First-principles data

- Pt8ZnB2 in C2/m, no. 12: r2SCAN meta-GGA N(E_F) with SOC 0.43 per eV per atom, E_coh (SOC) 5.17 eV per atom
- Y2BrCl2 in C2/m, no. 12: r²SCAN+rVV10 electron effective mass for density of states calculations 2.8 m_0, CB effective density of states at 300 K 1.2e+20 cm^-3, energy separation between the two lowest conduction bands 0.08 eV, effective hole mass 4.0 m_0, density of states effective mass of holes 7.7 m_0, effective density of states at the valence band edge at 300 K 5.4e+20 cm^-3
- Rb3ClF2 in Immm, no. 71: r²SCAN+rVV10 shortest Rb–F bond length 2.67 angstrom, shortest Rb–Cl bond length 3.42 angstrom
- Li3NbO4 in P2/c, no. 13: HSE06 hybrid DFT theoretical minimum direct band gap 5.55 eV, theoretical band gap with SOC 5.48 eV
- Sc3MgZn4 in I4/mmm, no. 139: r2SCAN meta-GGA mean atomic volume 18.0 Å^3/atom
- LaEuAl3O7 in P2_1, no. 4: r²SCAN shifted to the HSE06 gap theoretical absorption onset energy minus bandgap 0.68 eV, direct-transition absorption onset at α = 10 × 10⁴ cm⁻¹ 3.05 eV, direct optical absorption coefficient α at λ = 589 nm 0.00 per μm, η_max of an ideal 0.5 μm thick solar cell (direct transitions only) 11.7 %
- HoMn12 in I-4m2, no. 119: r2SCAN meta-GGA Bader volume averaged over Ho sites 17.0 Å3, Bader volume averaged over Mn sites 15.7 Å3
- Mg2Au8Ga in Immm: r2SCAN meta-GGA 5d-projected local density of states at the Fermi level per eV per gold atom 0.062, 4s-projected local density of states at the Fermi level per eV per gallium atom 0.10, 4p-projected local density of states at the Fermi level per eV per gallium atom 0.35